First-principles data

r2SCAN+rVV10 gives monoclinic Rb<sub>2</sub>Mn<sub>2</sub>C<sub>12</sub>O<sub>12</sub>·2H<sub>2</sub>O (P2<sub>1</sub>/c, monoclinic) an electron mass (at 17° from c) of 33 m_e and an electron mass (at 17° from the normal to the bc plane) of 45 m_e. r2SCAN+rVV10 gives monoclinic Bi5 Ge2 Sr4 (P2/m, monoclinic) an interband ε2 (0.5 eV) of 52, an interband ε2 (0.75 eV) of 34, an interband ε2 (1 eV) of 25, an interband ε2 (1.25 eV) of 20, an interband ε2 (1.5 eV) of 18 and an interband ε2 (2 eV) of 13. r2SCAN predicts that orthorhombic Bi6 Ca5 Cl12 O8 (Immm, orthorhombic) has an energy of formation of -2.08 eV/atom. r2SCAN gives La3RuAg (Pnma) a plasma frequency of 2.15 eV, a rms Fermi velocity of 2.52 ×10⁵ m/s, a resistivity times mean free path of 28.6 ×10⁻¹⁶ Ω m², a lowest plasma frequency of 1.83 eV, a highest plasma frequency of 2.59 eV and a resistivity times mean free path along best axis of 20.4 ×10⁻¹⁶ Ω m².